DFT results

near-interface In_Al in an a-Al₂O₃/a-InGa₃Zn₂O₈ stack, z = 2.3 Å into a-Al₂O₃ (z = 0 at interface 2), bonding neighbors: 4 O / TASK (remark: one site in one model; shallow levels aren't counted) / q(EF = E_VBM), a-InGa₃Zn₂O₈ 2 e / stable defect charge for the Fermi level at the bottom of the conduction band of amorphous InGa₃Zn₂O₈ 0.00 e